Q: What does ωB97M-V/SMD//B3LYP-D4 with no outer waters give for [Ni(HSO$_4$)(H$_2$O)$_5$]⁺ dissolved in water (octahedral, triplet, ligand bound by 1 sulfuryl O, protonated at sulfuryl O; ligand, in any protonation state: sulfate)?
A: The Ni IAO atomic charge is 1.41 e, the intrinsic atomic orbital charge on the hydrogen sulfate ligand is -0.9 e, the average IAO charge per water ligand is 0.10 e, the q$_{IAO}$(most positive H) is 0.444 e and the spin density condensed to the nickel atom is 1.78.

Q: What does r²SCAN-D4//ωB97X-D3(BJ) give for the gas-phase dissociative electron attachment e⁻ + Si(NEtMe)(OMe)3 → Si(NEtMe)(OMe)2⁻ + OCH3 (remark: not checked against measurements)?
A: The reaction threshold energy from thermochemistry at 0 K is 3.76 eV.